Calculated properties

Task: estimate the MP2 (PySCF) result for the insertion of Al(SH) into H3Si-GeH3.
Answer: reaction energy -104.56 kJ/mol

Task: estimate the r²SCAN (VASP, unrelaxed, k points: 4) result for B for Ge in plane 5 (site 3, with 1 Ge and 3 Si as neighbours) at a contact of amorphous Ti0.50(Si,Ge)0.50 on Si0.5Ge0.5, sample 4.
Answer: segregation energy from the bulk -0.2 eV and shift of the electron barrier 0.756 eV